First-principles data

At the HSE06 level, triclinic Cr7(PO4)6 (P-1, #2) shows a maximum absolute site-projected moment within Cr spheres of 3.14 μ_B.
According to r²SCAN+U, triclinic Ba2CmMoO6 (P-1, #2) has an average volume of barium atoms by Bader partitioning of 23.1 Å³, a mean Bader volume per curium atom of 16.3 Å³, an average volume of molybdenum atoms by Bader partitioning of 9.3 Å³ and an average volume of oxygen atoms by Bader partitioning of 13.8 Å³.
According to r²SCAN+rVV10, Cs2RbAu3Sb2 (R-3m) has a Cs 5p electron count per atom (filled states) of 6.0, a centre of gravity of the occupied Cs 5p states with respect to the top of the valence band of -9.09 eV, a Rb 4p electron count per atom (filled states) of 6.0, a centre of gravity of the occupied Rb 4p states with respect to the top of the valence band of -12.35 eV, an Au 5d electron count per atom (filled states) of 9.8 and a centre of gravity of the occupied Au 5d states with respect to the top of the valence band of -3.39 eV.
According to r²SCAN+rVV10, orthorhombic CaAg2GeSe4 (I222, #23) has an energy separation ΔE to the next valence band of 1.73 eV.
At the r2SCAN level, Y2TiIr4Ga3 (P-4m2) shows a Ga 4s electron count per atom (filled states) of 1.2, an occupied Ga 4s band center relative to the Fermi level of -7.36 eV, a Ga 4p electron count per atom (filled states) of 2.4 and an occupied Ga 4p band center relative to the Fermi level of -3.42 eV.
At the r2SCAN level, rhombohedral CaMg2Zn9 (R-3m, #166) (remark: metallic, and in good metals electrons carry most of the heat) shows an electronic part of the thermal conductivity at room temperature derived from the electrical resistivity via the W–F law of 49 W/m-K, a Pugh's ratio B/G of 1.70, a v_l of 4.84 km/s, a shear-wave speed c_s of 2.78 km/s, a mean sound velocity v_m of 3.09 km/s, a θ_Debye of 361 K and a minimum lattice thermal conductivity κ_min of 0.89 W/m-K.
According to r2SCAN, K3AmF8 (I4/mmm) has an absolute difference between majority- and minority-spin VBM energies of 0.63 eV and an E_CBM(opposite spin) − E_CBM of 1.39 eV.
According to r²SCAN+U, tetragonal CuCo2F6 (P4_2/mnm, #136) has a ΔE_f of -2.2 eV per atom.
At the r²SCAN+rVV10 level, C2H9N4NaO3S (P-1) shows a shortest O–H bond length of 0.97 Å, a shortest C–H bond length of 1.09 Å, a distance between nearest nitrogen atoms of 1.29 Å, a shortest C–N bond length of 1.34 Å, a shortest C–S bond length of 1.70 Å and a shortest Na–O bond length of 2.31 Å.
At the r2SCAN level, trigonal ScPt3Zn2 (P-3m1, #164) shows an imaginary dielectric function ε_2 (interband only) at 0.5 eV of 84, an imaginary dielectric function ε_2 (interband only) at 0.75 eV of 32, an imaginary dielectric function ε_2 (interband only) at 1 eV of 20, an imaginary dielectric function ε_2 (interband only) at 1.25 eV of 22, an imaginary dielectric function ε_2 (interband only) at 1.5 eV of 18 and an imaginary dielectric function ε_2 (interband only) at 2 eV of 11.
According to r2SCAN, Sc8Cu2In (C2/m) has a Sc 3d electron count per atom (filled states) of 1.9, an occupied Sc 3d band center relative to the Fermi level of -1.14 eV, a Cu 3d electron count per atom (filled states) of 9.6, an occupied Cu 3d band center relative to the Fermi level of -3.51 eV, an In 5s electron count per atom (filled states) of 1.3 and an occupied In 5s band center relative to the Fermi level of -5.79 eV.
According to r2SCAN, Ca2Rh2As (Fdd2) has an avg. Im ε_inter for λ from 800 to 2500 nm of 29.
According to r²SCAN+rVV10, (NS2)(AsF6) (C2/m) has an As 4s electron count per atom (filled states) of 0.6, a centre of gravity of the occupied As 4s states with respect to the top of the valence band of -9.85 eV, an As 4p electron count per atom (filled states) of 0.9, a centre of gravity of the occupied As 4p states with respect to the top of the valence band of -6.08 eV, a N 2p electron count per atom (filled states) of 2.9 and a centre of gravity of the occupied N 2p states with respect to the top of the valence band of -5.25 eV.
At the r2SCAN level, Zr6NiS2 (P-62m) shows a reflectivity at 450 nm of 53 %, a reflectivity at 550 nm of 57 %, a reflectivity at 633 nm of 58 % and a reflectivity at 650 nm of 58 %.
At the r2SCAN level, hexagonal MgAg4In2 (P6_3/mmc, #194) shows a bulk modulus K of 74 GPa.
According to r2SCAN, tetragonal ScCoPt2 (P4/mmm, #123) has an absorption cross section per unit volume of a small sphere in water from 400 to 700 nm of 8.9 μm²/μm³ and an absorption cross section per unit volume of a small sphere in water from 700 to 1350 nm of 5.1 μm²/μm³.